Simulation summary

formula & symmetry & theory & magnetic moment [Bohr magnetons per atom] \\
\hline
CeNi2 & Fd-3m & r2SCAN & 0.00 \\
CsCuThSe₃ & No. 63 & r2SCAN & 0.00 \\
KCo4Se4 & I4/mmm & r2SCAN & 0.00 \\
Tl₂Pt₃Se₄ & No. 65 & r2SCAN+rVV10 & 0.00 \\
Zr₂Pb₁₅S₃ & No. 187 & r2SCAN & 0.00 \\
Os₈In₂P & No. 123 & r2SCAN & 0.00 \\
CuC₂S₂ & No. 12 & r2SCAN+rVV10 & 0.00 \\
Li3TlSnSe4 & P2 & r2SCAN & 0.00 \\
Be₃O(P₂O₇) & No. 160 & r2SCAN+rVV10 & 0.00 \\
CeRhPt₂ & No. 123 & r2SCAN & 0.00 \\
BaPtSi & No. 198 & r2SCAN+rVV10 & 0.00 \\
UNpReB6 & Pbam & r2SCAN & 0.00 \\